Simulation summary

Q: What does DFT (PBEsol) give for the (001) surface of rock-salt ScAs in Fm-3m (16.2 Å film)?
A: The surface energy is 0.8 J/m2.

Task: estimate the optB86b-vdW result for the (110) facet of YTaN2O in No. 26 (slab thickness = 6.3 Å) (remark: doubtful: it includes the strain energy of another functional's geometry).
Answer: surface energy 1.6 J/m2

Task: estimate the MS2 result for the (100) facet of CsAuS in No. 63 (slab thickness = 10.4 Å) (remark: doubtful: it includes the strain energy of another functional's geometry).
Answer: surface energy 0.2 J/m2

Task: estimate the hybrid DFT (HSE06) result for the (100) facet of CsCu2Cl2I in No. 11 (slab thickness = 14.1 Å).
Answer: surface energy 0.1 J/m2

Q: What does PET-OMat-S (machine-learned potential) give for the (100) surface of Pr2Pt2In in P4/mbm (3.9 Å film)?
A: The surface energy is 1.0 J/m2.

Task: estimate the DFT (PBEsol) result for the (100) facet of Li2O in No. 136 (slab thickness = 10.7 Å).
Answer: surface energy 0.9 J/m2

Task: estimate the DFT (r2SCAN) result for the (100) facet of Zn2ZrGe2 in No. 63 (slab thickness = 7.6 Å).
Answer: surface energy 1.3 J/m2

Task: estimate the PET-MAD-S 1.6 (machine-learned potential) result for the (001) facet of YAsTe in No. 62 (slab thickness = 8.0 Å).
Answer: surface energy 0.8 J/m2

Q: What does DFT (r2SCAN) give for the (100) facet of Co2Ge3O8 in No. 12 (slab thickness = 14.3 Å) (remark: doubtful: the cells may be in different spin or electronic states, so their differences needn't come from the stated change)?
A: The surface energy is 0.7 J/m2.

Q: What does HSE12s give for the (001) facet of Pd2AsTe in No. 14 (slab thickness = 8.6 Å) (remark: doubtful: it includes the strain energy of another functional's geometry)?
A: The surface energy is 0.7 J/m2.

Task: estimate the MACE-MPA-0 (machine-learned potential) result for the (110) facet of NbPt3Al2 in No. 123 (slab thickness = 8.0 Å).
Answer: surface energy 1.5 J/m2

Q: What does CHGNet 0.3.0 (machine-learned potential) give for the (001) surface of Pb2PdCl6 in P21/c (4.0 Å film)?
A: The surface energy is 0.0 J/m2.

Q: What does DFT (LDA) give for the (110) facet of LiAlO2 in No. 141 (slab thickness = 8.2 Å) (remark: doubtful: it includes the strain energy of another functional's geometry)?
A: The surface energy is 2.3 J/m2.

Task: estimate the r2SCAN+rVV10 result for the (010) facet of Sr2Ni2Sn2N in No. 12 (slab thickness = 10.4 Å).
Answer: surface energy 1.2 J/m2

Q: What does hybrid DFT (HSE06) give for the (100) facet of TiNi2Cu in No. 59 (slab thickness = 4.2 Å) (remark: doubtful: it includes the strain energy of another functional's geometry)?
A: The surface energy is 2.0 J/m2.

Q: What does DFT (r2SCAN) give for the (11-20) facet of CdAl4Sb4S in No. 160 (slab thickness = 6.5 Å)?
A: The surface energy is 0.6 J/m2.